Within DFT (r2SCAN), S on Si's site next to interstitial O in diamond cubic Si (Fd-3m) (net spin 1 μB at charge +1 and 0 μB at charge 0, in a metastable form at charge 0) (remark: such values missed their lab check) is found to have a reorganisation energy λ for q = +1, starting at the q = 0 equilibrium geometry of 0.07 eV and a reorganisation energy λ for q = 0, starting at the q = +1 equilibrium geometry of 0.04 eV. Within ωB97M-V/SMD//B3LYP-D4, the aqueous cleavage of the Y-O bond of Y(OH)F(H2O)-OY(OH)2(H2O) (a cluster model of Y2O3) by HF (3 further explicit waters, etchant at 1 mol/L, a path on which the metal first binds the new group) (remark: this method missed its lab check; the change with temperature is unreliable; the metal has fewer neighbors than in many solids, so may react far more easily than its film; the metal may hold too few waters; ωB97M-V's barriers on metals are below measured ones; forms with a further bridge, which can be much lower, were left out) is found to have a ΔG‡ at 80 °C (maximum rise in G from the reactants or any prior minimum) of 36.8 kJ/mol and a log10 of the per-bond transition state theory rate in s⁻¹ at 80 °C in 1 M etchant of 7.4. Within RPBE ΔSCF on r²SCAN+rVV10 geometries, a C atom (in C2H6N; bonded to 3 H and N; one of 2 alike) of reacted Sn(NMe2)4 (split into C6H18N3Sn (on Ni and Si) and C2H6N (on Si)) on bare NiSi(010), in the setting Pnma, whose b is the shortest axis (coverage 0.44 per nm²) (remark: not checked against measurements; the thin slab distorts; the surface is metastable, as it has a lower form; other products may be lower) is found to have a vacuum-referenced C 1s binding-energy shift (using the adsorbate-free surface work function) relative to C bonded to 3 H and N in gaseous Sn(NMe2)4 of -1.02 eV. the reaction Rh(cyclo[CH2CHCHCHCHCH])(EtCp)* → Rh(EtCp)* + cyclo[CH2CHCHCHCHCH]* on Rh(100) was studied in harmonic transition-state theory on r²SCAN+rVV10//rev-vdW-DF2 (remark: the same calculation in rev-vdW-DF2 missed its lab check on barriers; an adsorbate's ring lies on the surface, and has nearly left its metal; the barrier may be far too high, as the path may not begin at the reactant's lowest pose), where its log10(k$_{f}$/s⁻¹) at 200 °C equals 3.0, its log10(k$_{f}$/s⁻¹) at 300 °C equals 4.7 and its log10(k$_{f}$/s⁻¹) at 400 °C equals 5.9. Within RPBE on r²SCAN geometries, substitutional Ag on the Ru site in amorphous Ru$_{72}$B$_{28}$ (mean over sites) (remark: not checked against measurements; a learned potential made the glass; only 2 sites gave a value; sites were chosen for an easy hop of the host's atom) is found to have a ΔE‡ for the hop into a neighboring Ru vacancy of 0.40 eV. The ligand transfer F* + In(CH3)3 → CH3* + InF(CH3)2, which hands CH3 to a top Hf atom (originally bonded to 6 F) on HfF4(100) (1.52 nm² cell) was studied in ωB97M-V//r²SCAN+rVV10 (remark: r2SCAN+rVV10 missed its lab check on barriers), where its E$_{a}$ from the adsorbed state equals 0.04 eV, its apparent activation barrier relative to the separated reactants equals -1.06 eV and its reverse barrier height referenced to the adsorbed products equals 0.11 eV. Within RPBE//rev-vdW-DF2, CH$_{3}$_ad on the RhAl(110) facet terminated by both Al and Rh and already bearing CH$_{2}$CHCH$_{2}$ at a surface density of 3.0 nm⁻² (1.01 nm² cell) (remark: the same calculation in rev-vdW-DF2 missed its lab check on clean surfaces) is found to have an adsorption energy (negative values indicate binding) of -1.31 eV and a ΔΔE_ads vs. clean surface (positive = weaker binding) of 0.04 eV. Within HSE06 on r²SCAN geometries, an O atom (bonded to 1 Ga and 2 Zn; 3.13 Å from the defect) at an O vacancy (charge 0; the missing O was bonded to 2 Ga and 1 Zn; nearest metals Ga at 1.6 Å, Zn at 1.7 Å, Ga at 2.8 Å, Zn at 3.0 Å and Ga at 3.2 Å) in amorphous gallium-zinc oxide (1:1 Ga:Zn) (remark: such values missed their lab check; a learned potential made the glass) is found to have a ¹⁷O NMR quadrupolar coupling parameter C_Q of 5.88 MHz.